DFT results

CaLaPt$_{8}$B$_{2}$ [P6/mmm] by r2SCAN meta-GGA -> plasma frequency 3.89 eV, rms Fermi velocity 5.27 ×10⁵ m/s, resistivity times mean free path 18.7 ×10⁻¹⁶ Ω m², lowest plasma frequency 3.38 eV, highest plasma frequency 4.75 eV, resistivity times mean free path along best axis 13.7 ×10⁻¹⁶ Ω m²